Simulation summary

| compound | symmetry | system | theory | remark | result |
|---|---|---|---|---|---|
| AlSc | Pm-3m, no. 221 | W diffusing by the vacancy mechanism, substituting for Al, as a complex with a vacant Al site | PBEsol on r2SCAN geometries | not checked against measurements; the whole cell distorts, so it may depend on the cell's size; an upper bound; activation energies built on it missed their lab check | migration energy for three-dimensional diffusion 2.83 eV; highest transition-state energy among the impurity hops, referenced to the ground-state impurity–vacancy complex 2.71 eV |
| substrate-free Hf0.5Zr0.5O2 film with a thickness of 6 cation layers, cut parallel to the (111) plane of the polar Pca21 crystal | - | P ∥ c, Hf/Zr layer-ordered, 1×2 supercell, passivated by 2 OH⁻ on the +P face and 2 H⁺ on the −P face, 2 La_Hf + 1 V_O per 91 Å², dopants in the top cation layer of the +P face | r2SCAN on r2SCAN+rVV10 geometries | not checked against measurements; includes a lasting rearrangement of the host; sensitive to the arrangement of H | E_vac offset change vs. undoped film (P+ face minus P− face) -0.44 eV |
| amorphous GaF3 | - | reaction Ga* + F* + H(Me2amd)(g) → Ga(Me2amd)* + HF(g) (Me2amd = N,N'-dimethylacetamidinate) at a top Ga atom (originally bonded to 5 F), surface area of 1.39 nm² per cell | rev-vdW-DF2//r2SCAN+rVV10 | not checked against measurements; one site of one small amorphous model | ΔE of ligand uptake -0.80 eV |
| HCl on Ni/Si-terminated NiSi(111) in the presence of preadsorbed hydrogen (2.6 × 10¹⁴ atoms/cm²) | - | in-plane cell area 1.16 nm² | rev-vdW-DF2 | - | Cl–H bond length in the adsorbate 1.31 Å |
| cleavage of the Si–O bond in the Hf silicate model cluster Si(OH)3-OHf(OH)3 by aqueous H3PO4 | - | 3 additional explicit H₂O, etchant at 1 mol L⁻¹, associative reaction path | ωB97M-V/C-PCM//B3LYP-D4 | this method missed its lab check; the metal has fewer neighbors than in many solids, so may react far more easily than its film; the metal may hold too few waters; forms with a further bridge, which can be much lower, were left out | free energy of activation ΔG_act (25 °C, max. rise from reactants or any prior minimum) 83.7 kJ/mol; lg(k/s⁻¹) per bond from Eyring theory at 25 °C and c(etchant) = 1 mol/L -1.9 |
| fluorine-terminated m-HfO2(001) with a bridging F density of 7.6 nm⁻² | - | Mo atom (bonded to 6 F, and to O of the surface) of intact adsorbed MoF6, at a coverage of 0.95/nm² | r2SCAN ΔSCF on r2SCAN+rVV10 geometries | its lab check passed, but had no case like this; one of several forms of this termination; the surface is metastable, as it has a lower form; partly dissociated, with a bond stretched by over 18%; its calibration, in a metal, may not carry over; at best metastable, as a reacted form is lower; less sure, as electrons probably drifted into a level that the hole pulls down; functionals disagree widely; less sure for a transition metal in a compound | E_B(Mo 3d5/2) (adsorbate-free surface E_vac = 0, calibrated to one experimental line) 241.20 eV |
| TaBr5* → TaBr4* + Br* on Si-terminated TaSi2(10-12) with 6.5 Br nm⁻² preadsorbed | - | in-plane cell area 1.53 nm² | harmonic transition-state theory on rev-vdW-DF2 | this method missed its lab check on clean surfaces' barriers; only an estimate, as no saddle converged; may be too fast, as any rise to the separated fragments isn't counted | log10 of the forward rate coefficient in s⁻¹ at 200 °C -2.5; log10 of the forward rate coefficient in s⁻¹ at 300 °C 0.1; log10 of the forward rate coefficient in s⁻¹ at 400 °C 2.0; decadic logarithm of the reactive sticking coefficient at 300 °C in the absence of blocking by the layer -13.6 |
| amorphous In-Ga-Zn oxide (In:Ga:Zn = 2:1:1) | - | O atom (bonded to 3 In; 3.36 Å from the defect) at an O vacancy holding one H (charge +1; as H on metal; the missing O was bonded to 3 In; nearest metals In at 1.9 Å, In at 2.1 Å, In at 2.3 Å, In at 3.1 Å and Ga at 3.3 Å) | DFT-r2SCAN | such values missed their lab check; a learned potential made the glass | ¹⁷O C_Q 3.58 MHz; η (EFG) 0.42 |